DFT results

amorphous In-Ga oxide (In:Ga = 1:1), O atom (bonded to 2 In and 1 Ga; 3.52 Å from the defect) at an O vacancy (charge +2; the missing O was bonded to 2 In and 1 Ga; nearest metals In at 2.3 Å, In at 2.4 Å, Ga at 3.3 Å, In at 3.4 Å and In at 3.6 Å) by r2SCAN (remark: not checked against measurements; a learned potential made the glass; without the cell's charged background, about 0.2 eV higher per unit of positive charge; with the core hole its sign may differ) → O 1s binding energy shift in the initial-state approximation, relative to the O mean in the pristine film -0.62 eV, change in the atom's initial-state O 1s binding energy on introducing the defect -0.34 eV
amorphous In-Ga oxide (In:Ga = 2:1), O atom (bonded to 4 In; 3.08 Å from the defect) at interstitial H (charge +1; as a hydroxyl; nearest metals In at 2.3 Å, In at 2.5 Å, In at 2.8 Å, In at 2.8 Å and In at 2.8 Å) by r2SCAN (remark: not checked against measurements; a learned potential made the glass; without the cell's charged background, about 0.2 eV higher per unit of positive charge; with the core hole its sign may differ) → O 1s binding energy shift in the initial-state approximation, relative to the O mean in the pristine film -0.11 eV, change in the atom's initial-state O 1s binding energy on introducing the defect -0.01 eV
gallium zinc oxide (amorphous, 1 Ga per 1 Zn), O atom (bonded to 1 Ga and 2 Zn; 3.81 Å from the defect) at an O vacancy holding one H (charge +1; as H on metal; the missing O was bonded to 2 Ga and 1 Zn; nearest metals Ga at 1.5 Å, Ga at 2.1 Å, Zn at 2.3 Å, Ga at 3.3 Å and Ga at 3.4 Å) by r2SCAN (remark: not checked against measurements; a learned potential made the glass; without the cell's charged background, about 0.2 eV higher per unit of positive charge; with the core hole its sign may differ) → O 1s binding energy shift in the initial-state approximation, relative to the O mean in the pristine film -0.51 eV, change in the atom's initial-state O 1s binding energy on introducing the defect 0.00 eV
amorphous In-Ga-Zn oxide (In:Ga:Zn = 2:1:1), O atom (bonded to 2 In and 1 Ga; 2.81 Å from the defect) at an O vacancy holding one H (charge -1; as H on metal; the missing O was bonded to 3 In and 1 Zn; nearest metals Zn at 1.7 Å, In at 1.9 Å, In at 2.0 Å, In at 2.4 Å and Ga at 3.7 Å) by r2SCAN (remark: not checked against measurements; a learned potential made the glass; it may ionize in a larger cell; metals trap two of the electrons, and in HSE06 such forms are almost never as stable as charge +1; without the cell's charged background, about 0.2 eV higher per unit of positive charge; with the core hole its sign may differ) → O 1s binding energy shift in the initial-state approximation, relative to the O mean in the pristine film -0.15 eV, change in the atom's initial-state O 1s binding energy on introducing the defect 0.03 eV
amorphous InGaZnO_x (In/Ga/Zn molar ratio 10/1/1), O atom (bonded to 3 In; 3.73 Å from the defect) at an O vacancy holding two H (charge +2; as one H on metal and a hydroxyl; the missing O was bonded to 3 In and 1 Ga; nearest metals Ga at 1.8 Å, In at 2.2 Å, In at 2.5 Å, In at 2.8 Å and In at 3.6 Å) by r2SCAN (remark: not checked against measurements; a learned potential made the glass; includes a lasting rearrangement of the glass; without the cell's charged background, about 0.2 eV higher per unit of positive charge; with the core hole its sign may differ) → O 1s binding energy shift in the initial-state approximation, relative to the O mean in the pristine film -0.48 eV, change in the atom's initial-state O 1s binding energy on introducing the defect 0.18 eV
amorphous InGaZnO_x (In/Ga/Zn molar ratio 2/3/1), O atom (bonded to 1 In and 2 Ga; 3.01 Å from the defect) at interstitial H (charge -1; as a hydroxyl; nearest metals Ga at 2.1 Å, Ga at 2.3 Å, In at 2.4 Å, Zn at 2.7 Å and Zn at 3.2 Å) by r2SCAN (remark: not checked against measurements; a learned potential made the glass; the structure isn't a minimum in HSE06; metals trap two of the electrons, and in HSE06 such forms are almost never as stable as charge +1; without the cell's charged background, about 0.2 eV higher per unit of positive charge; with the core hole its sign may differ) → O 1s binding energy shift in the initial-state approximation, relative to the O mean in the pristine film 0.46 eV, change in the atom's initial-state O 1s binding energy on introducing the defect 0.07 eV
amorphous InGaZnO_x (In/Ga/Zn molar ratio 1/3/2), O atom (bonded to 1 In and 2 Ga; 3.26 Å from the defect) at an O vacancy with one H 3.6 Å away (charge -1; as H on metal; the missing O was bonded to 1 Ga and 3 Zn; the metals nearest to the vacant site are Zn at 1.2 Å, Ga at 1.6 Å, Zn at 2.4 Å, Ga at 3.0 Å and Ga at 3.5 Å) by r2SCAN (remark: not checked against measurements; a learned potential made the glass; metals trap two of the electrons, and in HSE06 such forms are almost never as stable as charge +1; without the cell's charged background, about 0.2 eV higher per unit of positive charge; with the core hole its sign may differ) → O 1s binding energy shift in the initial-state approximation, relative to the O mean in the pristine film -0.03 eV, change in the atom's initial-state O 1s binding energy on introducing the defect 0.16 eV
amorphous InGaZnO_x (In/Ga/Zn molar ratio 1/1/4), O atom (bonded to 2 Ga and 2 Zn; 3.50 Å from the defect) at interstitial H (charge -1; as a hydroxyl; nearest metals Zn at 2.3 Å, Zn at 2.5 Å, Zn at 2.5 Å, Zn at 2.6 Å and Ga at 2.9 Å) by r2SCAN (remark: not checked against measurements; a learned potential made the glass; it may ionize in a larger cell; metals trap two of the electrons, and in HSE06 such forms are almost never as stable as charge +1; includes a lasting rearrangement of the glass; without the cell's charged background, about 0.2 eV higher per unit of positive charge; with the core hole its sign may differ) → O 1s binding energy shift in the initial-state approximation, relative to the O mean in the pristine film 0.11 eV, change in the atom's initial-state O 1s binding energy on introducing the defect -0.45 eV
amorphous InGaZnO_x (In/Ga/Zn molar ratio 3/2/1), O atom (bonded to 2 In and 2 Zn; 3.40 Å from the defect) at an O vacancy holding one H (charge -1; as H on metal; the missing O was bonded to 2 In, 1 Ga and 1 Zn; nearest metals Ga at 2.1 Å, In at 2.1 Å, Zn at 2.5 Å, In at 2.5 Å and In at 3.6 Å) by r2SCAN (remark: not checked against measurements; a learned potential made the glass; metals trap two of the electrons, and in HSE06 such forms are almost never as stable as charge +1; includes a lasting rearrangement of the glass; without the cell's charged background, about 0.2 eV higher per unit of positive charge; with the core hole its sign may differ) → O 1s binding energy shift in the initial-state approximation, relative to the O mean in the pristine film 0.24 eV, change in the atom's initial-state O 1s binding energy on introducing the defect -0.12 eV
indium zinc oxide (amorphous, 2 In per 1 Zn), O atom (neighbours Zn at 1.92 Å (which has 4 O), In at 2.04 Å (5 O), In at 2.13 Å (6 O); 3.05 Å from the defect) at an O vacancy holding one H (charge -1; as H on metal; the missing O was bonded to 3 In and 1 Zn; nearest metals In at 1.8 Å, In at 2.3 Å, Zn at 2.7 Å, In at 3.7 Å and In at 3.8 Å) by r2SCAN (remark: not checked against measurements; a learned potential made the glass; it may ionize in a larger cell; metals trap two of the electrons, and in HSE06 such forms are almost never as stable as charge +1; without the cell's charged background, about 0.2 eV higher per unit of positive charge; with the core hole its sign may differ) → O 1s binding energy shift in the initial-state approximation, relative to the O mean in the pristine film -1.01 eV, change in the atom's initial-state O 1s binding energy on introducing the defect -0.82 eV
amorphous InGaZnO_x (In/Ga/Zn molar ratio 1/4/1), O atom (bonded to 3 Ga; 2.30 Å from the defect) at an O vacancy with one H 2.0 Å away (charge -1; as H on metal; the missing O was bonded to 1 In and 2 Ga; the metals nearest to the vacant site are Ga at 1.5 Å, In at 1.6 Å, Ga at 2.3 Å, Ga at 3.3 Å and Zn at 3.6 Å) by r2SCAN (remark: not checked against measurements; a learned potential made the glass; metals trap two of the electrons, and in HSE06 such forms are almost never as stable as charge +1; without the cell's charged background, about 0.2 eV higher per unit of positive charge; with the core hole its sign may differ) → O 1s binding energy shift in the initial-state approximation, relative to the O mean in the pristine film 0.66 eV, change in the atom's initial-state O 1s binding energy on introducing the defect -0.29 eV
indium gallium oxide (amorphous, 1 In per 2 Ga), O atom (bonded to 2 In and 1 Ga; 3.73 Å from the defect) at an O vacancy (charge 0; the missing O was bonded to 2 In and 1 Ga; nearest metals Ga at 1.5 Å, In at 1.8 Å, In at 2.3 Å, Ga at 3.4 Å and Ga at 3.4 Å) by r2SCAN (remark: not checked against measurements; a learned potential made the glass; with the core hole its sign may differ) → O 1s binding energy shift in the initial-state approximation, relative to the O mean in the pristine film -0.61 eV, change in the atom's initial-state O 1s binding energy on introducing the defect 0.02 eV
Ga2O3 in the amorphous phase, O atom (bonded to 3 Ga; 2.84 Å from the defect) at an O vacancy holding one H (charge -1; as H on metal; the missing O was bonded to 3 Ga; nearest metals Ga at 1.6 Å, Ga at 1.9 Å, Ga at 2.1 Å, Ga at 3.2 Å and Ga at 3.4 Å) by r2SCAN (remark: not checked against measurements; a learned potential made the glass; metals trap two of the electrons; without the cell's charged background, about 0.2 eV higher per unit of positive charge; with the core hole its sign may differ) → O 1s binding energy shift in the initial-state approximation, relative to the O mean in the pristine film 0.23 eV, change in the atom's initial-state O 1s binding energy on introducing the defect 0.03 eV
indium zinc oxide (amorphous, 1 In per 2 Zn), O atom (bonded to 3 Zn; 2.74 Å from the defect) at an O vacancy with two H 4.3 Å away (charge 0; as two H on metals; the missing O was bonded to 4 In; the metals nearest to the vacant site are In at 2.2 Å, In at 2.7 Å, In at 2.7 Å, In at 2.9 Å and Zn at 3.0 Å) by r2SCAN (remark: not checked against measurements; a learned potential made the glass; includes a lasting rearrangement of the glass; with the core hole its sign may differ) → O 1s binding energy shift in the initial-state approximation, relative to the O mean in the pristine film -0.90 eV, change in the atom's initial-state O 1s binding energy on introducing the defect -0.31 eV
indium gallium oxide (amorphous, 1 In per 5 Ga), O atom (bonded to 1 In and 2 Ga; 2.43 Å from the defect) at interstitial H (charge -1; as a hydroxyl; nearest metals Ga at 2.3 Å, Ga at 2.5 Å, Ga at 2.6 Å, Ga at 2.7 Å and Ga at 2.9 Å) by r2SCAN (remark: not checked against measurements; a learned potential made the glass; metals trap two of the electrons, and in HSE06 such forms are almost never as stable as charge +1; includes a lasting rearrangement of the glass; without the cell's charged background, about 0.2 eV higher per unit of positive charge; with the core hole its sign may differ) → O 1s binding energy shift in the initial-state approximation, relative to the O mean in the pristine film -0.54 eV, change in the atom's initial-state O 1s binding energy on introducing the defect -0.15 eV
amorphous InGaZnO_x (In/Ga/Zn molar ratio 5/1/3), O atom (bonded to 3 In and 1 Zn; 2.30 Å from the defect) at two interstitial H from a split H2 (charge 0; as one H on metal and a hydroxyl; the metals nearest to either H are Zn at 1.7 Å, Zn at 2.0 Å, In at 2.5 Å, In at 2.6 Å and In at 2.6 Å) by r2SCAN (remark: not checked against measurements; a learned potential made the glass; with the core hole its sign may differ) → O 1s binding energy shift in the initial-state approximation, relative to the O mean in the pristine film 0.24 eV, change in the atom's initial-state O 1s binding energy on introducing the defect -0.06 eV
amorphous InGaZnO_x (In/Ga/Zn molar ratio 5/1/6), O atom (bonded to 2 In and 2 Zn; 3.42 Å from the defect) at an O vacancy with one H 3.3 Å away (charge -1; as H on metal; the missing O was bonded to 2 In and 2 Zn; the metals nearest to the vacant site are In at 1.6 Å, Zn at 1.8 Å, Zn at 2.0 Å, Zn at 2.3 Å and Zn at 3.6 Å) by r2SCAN (remark: not checked against measurements; a learned potential made the glass; it may ionize in a larger cell; metals trap two of the electrons, and in HSE06 such forms are almost never as stable as charge +1; without the cell's charged background, about 0.2 eV higher per unit of positive charge; with the core hole its sign may differ) → O 1s binding energy shift in the initial-state approximation, relative to the O mean in the pristine film 0.68 eV, change in the atom's initial-state O 1s binding energy on introducing the defect 0.27 eV
a-InGaZnO4 model prepared by cooling at 3 K/ps, O atom (bonded to 2 In, 1 Ga and 1 Zn; 3.03 Å from the defect) at interstitial H (charge +1; as a hydroxyl; nearest metals Zn at 2.3 Å, Zn at 2.4 Å, Zn at 2.5 Å, Ga at 2.6 Å and In at 2.9 Å) by r2SCAN (remark: not checked against measurements; a learned potential made the glass; includes a lasting rearrangement of the glass; without the cell's charged background, about 0.2 eV higher per unit of positive charge; with the core hole its sign may differ) → O 1s binding energy shift in the initial-state approximation, relative to the O mean in the pristine film 0.26 eV, change in the atom's initial-state O 1s binding energy on introducing the defect -0.16 eV
amorphous Ga-Zn oxide (Ga:Zn = 2:1), O atom (bonded to 3 Ga; 2.79 Å from the defect) (the higher in shift of 2 such) at an O vacancy with two H 3.4 and 5.8 Å away (charge +2; as one H on metal and a hydroxyl; the missing O was bonded to 2 Ga and 1 Zn; the metals nearest to the vacant site are Ga at 1.7 Å, Ga at 2.0 Å, Zn at 2.2 Å, Ga at 3.3 Å and Zn at 3.4 Å) by r2SCAN (remark: not checked against measurements; a learned potential made the glass; includes a lasting rearrangement of the glass; without the cell's charged background, about 0.2 eV higher per unit of positive charge; with the core hole its sign may differ) → O 1s binding energy shift in the initial-state approximation, relative to the O mean in the pristine film 0.83 eV, change in the atom's initial-state O 1s binding energy on introducing the defect 0.09 eV
gallium zinc oxide (amorphous, 5 Ga per 1 Zn), O atom (bonded to 3 Ga and 1 Zn; 3.33 Å from the defect) at interstitial H (charge +1; as a hydroxyl; nearest metals Ga at 2.3 Å, Zn at 2.4 Å, Zn at 2.8 Å, Ga at 3.0 Å and Ga at 3.3 Å) by r2SCAN (remark: not checked against measurements; a learned potential made the glass; without the cell's charged background, about 0.2 eV higher per unit of positive charge; with the core hole its sign may differ) → O 1s binding energy shift in the initial-state approximation, relative to the O mean in the pristine film 0.68 eV, change in the atom's initial-state O 1s binding energy on introducing the defect 0.23 eV
gallium zinc oxide (amorphous, 1 Ga per 5 Zn), O atom (bonded to 4 Zn; 2.91 Å from the defect) at an O vacancy (charge 0; the missing O was bonded to 1 Ga and 3 Zn; nearest metals Zn at 1.4 Å, Zn at 1.8 Å, Zn at 1.9 Å, Ga at 3.0 Å and Zn at 3.4 Å) by r2SCAN (remark: not checked against measurements; a learned potential made the glass; includes a lasting rearrangement of the glass; with the core hole its sign may differ) → O 1s binding energy shift in the initial-state approximation, relative to the O mean in the pristine film -0.40 eV, change in the atom's initial-state O 1s binding energy on introducing the defect 0.04 eV
amorphous InGaZnO_x (In/Ga/Zn molar ratio 1/2/1), O atom (bonded to 2 Ga and 1 Zn; 3.11 Å from the defect) at an O vacancy with one H 3.5 Å away (charge -1; as H on metal; the missing O was bonded to 1 In and 2 Ga; the metals nearest to the vacant site are In at 1.5 Å, Ga at 1.7 Å, In at 2.6 Å, Ga at 2.9 Å and Ga at 3.2 Å) by r2SCAN (remark: not checked against measurements; a learned potential made the glass; metals trap two of the electrons, and in HSE06 such forms are almost never as stable as charge +1; without the cell's charged background, about 0.2 eV higher per unit of positive charge; with the core hole its sign may differ) → O 1s binding energy shift in the initial-state approximation, relative to the O mean in the pristine film -0.69 eV, change in the atom's initial-state O 1s binding energy on introducing the defect -0.69 eV
indium zinc oxide (amorphous, 1 In per 5 Zn), O atom (bonded to 2 In and 2 Zn; 2.95 Å from the defect) at an O vacancy (charge 0; the missing O was bonded to 4 Zn; nearest metals Zn at 1.6 Å, Zn at 1.7 Å, Zn at 1.8 Å, Zn at 2.5 Å and In at 3.0 Å) by r2SCAN (remark: not checked against measurements; a learned potential made the glass; it may ionize in a larger cell; with the core hole its sign may differ) → O 1s binding energy shift in the initial-state approximation, relative to the O mean in the pristine film 0.08 eV, change in the atom's initial-state O 1s binding energy on introducing the defect 0.12 eV
amorphous InGaZnO_x (In/Ga/Zn molar ratio 3/1/2), O atom (bonded to 2 In and 2 Ga; 3.97 Å from the defect) at an O vacancy holding one H (charge -1; as H on metal; the missing O was bonded to 1 In and 3 Zn; nearest metals Zn at 1.7 Å, Zn at 1.9 Å, In at 2.0 Å, Zn at 2.1 Å and Zn at 3.3 Å) by r2SCAN (remark: not checked against measurements; a learned potential made the glass; it may ionize in a larger cell; metals trap two of the electrons, and in HSE06 such forms are almost never as stable as charge +1; without the cell's charged background, about 0.2 eV higher per unit of positive charge; with the core hole its sign may differ) → O 1s binding energy shift in the initial-state approximation, relative to the O mean in the pristine film 0.12 eV, change in the atom's initial-state O 1s binding energy on introducing the defect -0.06 eV
amorphous InGaZnO_x (In/Ga/Zn molar ratio 1/3/6), O atom (bonded to 3 Zn; 3.64 Å from the defect) at an O vacancy holding one H (charge +1; as H on metal; the missing O was bonded to 1 Ga and 3 Zn; nearest metals Ga at 1.8 Å, Zn at 2.0 Å, Zn at 2.3 Å, Zn at 2.8 Å and Ga at 3.4 Å) by r2SCAN (remark: not checked against measurements; a learned potential made the glass; without the cell's charged background, about 0.2 eV higher per unit of positive charge; with the core hole its sign may differ) → O 1s binding energy shift in the initial-state approximation, relative to the O mean in the pristine film -0.67 eV, change in the atom's initial-state O 1s binding energy on introducing the defect 0.17 eV
amorphous InGaZnO_x (In/Ga/Zn molar ratio 3/1/1), O atom (bonded to 1 In and 2 Ga; 3.69 Å from the defect) at interstitial H (charge +1; as a hydroxyl; nearest metals Zn at 2.4 Å, Zn at 2.4 Å, In at 2.7 Å, In at 2.9 Å and Ga at 3.0 Å) by r2SCAN (remark: not checked against measurements; a learned potential made the glass; without the cell's charged background, about 0.2 eV higher per unit of positive charge; with the core hole its sign may differ) → O 1s binding energy shift in the initial-state approximation, relative to the O mean in the pristine film 0.19 eV, change in the atom's initial-state O 1s binding energy on introducing the defect -0.01 eV
indium zinc oxide (amorphous, 1 In per 1 Zn), O atom (bonded to 3 In and 1 Zn; 3.11 Å from the defect) at interstitial H (charge -1; as H on metal; nearest metals In at 1.9 Å, In at 2.0 Å, In at 2.6 Å, In at 3.2 Å and In at 3.5 Å) by r2SCAN (remark: not checked against measurements; a learned potential made the glass; usually not the lowest form at this charge; without the cell's charged background, about 0.2 eV higher per unit of positive charge; with the core hole its sign may differ) → O 1s binding energy shift in the initial-state approximation, relative to the O mean in the pristine film 0.03 eV, change in the atom's initial-state O 1s binding energy on introducing the defect -0.21 eV
indium gallium oxide (amorphous, 3 In per 1 Ga), O atom (bonded to 4 In; 2.84 Å from the defect) at interstitial H (charge -1; as a hydroxyl; nearest metals Ga at 2.4 Å, In at 2.6 Å, In at 2.7 Å, In at 2.8 Å and In at 2.9 Å) by r2SCAN (remark: not checked against measurements; a learned potential made the glass; metals trap two of the electrons, and in HSE06 such forms are almost never as stable as charge +1; includes a lasting rearrangement of the glass; without the cell's charged background, about 0.2 eV higher per unit of positive charge; with the core hole its sign may differ) → O 1s binding energy shift in the initial-state approximation, relative to the O mean in the pristine film 0.11 eV, change in the atom's initial-state O 1s binding energy on introducing the defect -0.25 eV
indium zinc oxide (amorphous, 5 In per 1 Zn), O atom (bonded to 3 In; 2.69 Å from the defect) at two interstitial H from a split H2 (charge 0; as one H on metal and a hydroxyl; the metals nearest to either H are In at 1.8 Å, Zn at 2.3 Å, In at 2.6 Å, In at 2.8 Å and In at 3.2 Å) by r2SCAN (remark: not checked against measurements; a learned potential made the glass; with the core hole its sign may differ) → O 1s binding energy shift in the initial-state approximation, relative to the O mean in the pristine film -0.94 eV, change in the atom's initial-state O 1s binding energy on introducing the defect -0.54 eV
amorphous InGaZnO_x (In/Ga/Zn molar ratio 1/1/2), O atom (neighbours Zn at 1.90 Å (which has 4 O), Zn at 2.02 Å (4 O), In at 2.11 Å (6 O), In at 2.20 Å (6 O)), no defects, quench #7 by r2SCAN (remark: not checked against measurements; a learned potential made the glass) → O 1s binding energy shift in the initial-state approximation, relative to the O mean in the pristine film -0.09 eV
gallium zinc oxide (amorphous, 1 Ga per 2 Zn), O atom (bonded to 2 Ga and 1 Zn; 3.61 Å from the defect) (the higher in shift of 2 such) at an O vacancy (charge +2; the missing O was bonded to 4 Zn; nearest metals Zn at 2.2 Å, Zn at 2.6 Å, Zn at 2.8 Å, Ga at 3.1 Å and Zn at 3.3 Å) by r2SCAN (remark: not checked against measurements; a learned potential made the glass; includes a lasting rearrangement of the glass; without the cell's charged background, about 0.2 eV higher per unit of positive charge; with the core hole its sign may differ) → O 1s binding energy shift in the initial-state approximation, relative to the O mean in the pristine film -0.03 eV, change in the atom's initial-state O 1s binding energy on introducing the defect -0.12 eV
indium zinc oxide (amorphous, 1 In per 3 Zn), O atom (bonded to 3 In and 1 Zn; 3.76 Å from the defect) at interstitial H (charge -1; as H on metal; nearest metals Zn at 1.7 Å, In at 1.9 Å, Zn at 2.2 Å, In at 2.5 Å and Zn at 2.9 Å) by r2SCAN (remark: not checked against measurements; a learned potential made the glass; usually not the lowest form at this charge; without the cell's charged background, about 0.2 eV higher per unit of positive charge; with the core hole its sign may differ) → O 1s binding energy shift in the initial-state approximation, relative to the O mean in the pristine film 0.09 eV, change in the atom's initial-state O 1s binding energy on introducing the defect -0.07 eV